{"formula": "NaSnF2Br", "sg": "P21/m", "xc": "r2SCAN", "enthalpy of formation [eV atom⁻¹]": -2.23}
{"formula": "Mg₂Ru₂P", "sg": "No. 12", "case": "Hᵢ⁰ defect, 30-atom simulation cell, with respect to the elemental phases", "xc": "HSE06", "remark": "doubtful: it includes the strain energy of another functional's geometry", "energy of formation [eV]": 0.32}
{"formula": "ordered Hg₀.₈Zn₀.₂Se₀.₄Te₀.₆", "sg": "No. 44", "xc": "PBEsol", "volume [Å³/atom]": 30.8}
{"formula": "PdAuAg₄(100) surface", "sg": "No. 12", "case": "thickness t = 12.8 Å", "xc": "PBEsol", "γ_surf [J/m2]": 1.22}
{"formula": "HfSb₂", "sg": "No. 140", "xc": "optPBE-vdW", "remark": "doubtful: it includes the strain energy of another functional's geometry", "enthalpy of formation [eV atom⁻¹]": -0.37}
{"formula": "CaRuC", "sg": "P4/nmm", "xc": "HSE06", "density of states within about 0.4 eV of the Fermi energy [states/eV per atom]": 0.247, "Hill shear modulus [GPa]": 42.64, "Young's modulus (Voigt–Reuss–Hill average) [GPa]": 104.6, "elastic tensor component C13 [GPa]": 12.81, "elastic tensor component C33 [GPa]": 70.54, "elastic tensor component C44 [GPa]": 15.79}
{"formula": "ordered In₀.₆Ga₀.₄P₀.₄Sb₀.₆", "sg": "No. 5", "case": "Ni_Ga defect, 1-in-6 replacement", "xc": "PET-OMat-S+D3(BJ) (machine-learned potential)", "substitution energy [eV]": 1.16}
{"formula": "NbVGe₂Sb₂", "sg": "No. 99", "case": "Vac_Nb⁰ defect, 24-atom simulation cell, with respect to the elemental phases", "xc": "r2SCAN", "energy of formation [eV]": 2.50}
{"formula": "Mg₃ScNi₄", "sg": "No. 123", "case": "V_Ni⁰ defect (next to 8 Mg and 6 Ni), 32-atom host supercell", "xc": "MS-B86bl", "remark": "doubtful: the average over energy may be far from the value at the Fermi level itself, and can even change the other way", "density of states within about 0.4 eV of the Fermi energy [states/eV per atom]": 0.533}
{"formula": "scheelite-type BaWO₄", "xc": "mBEEF", "enthalpy of formation [eV atom⁻¹]": -2.93, "measured": "formation enthalpy -402 kcal/mol (298 K)"}
{"formula": "YTe₂(100) surface", "sg": "No. 129", "case": "thickness t = 6.6 Å", "xc": "PBEsol", "γ_surf [J/m2]": 0.72}
{"formula": "LaAlS₃", "sg": "No. 167", "xc": "r2SCAN", "volume [Å³/atom]": 20.5}
{"formula": "Sr2Au6Ge3", "sg": "P31m", "case": "In substituting for Au (3-fold site), 1 in 18", "xc": "PBEsol", "density of states within about 0.4 eV of the Fermi energy [states/eV per atom]": 0.378}
{"formula": "BaRh₂B₂(101) surface", "sg": "No. 139", "case": "thickness t = 7.3 Å", "xc": "PBEsol", "work function Φ [eV]": 3.99}
{"formula": "BaAuIn₃", "sg": "No. 107", "xc": "r2SCAN+SOC", "density of states within about 0.4 eV of the Fermi energy [states/eV per atom]": 0.398}
{"formula": "AuSnAs", "sg": "No. 156", "xc": "SevenNet-0 (machine-learned potential)", "B_0 [GPa]": 61}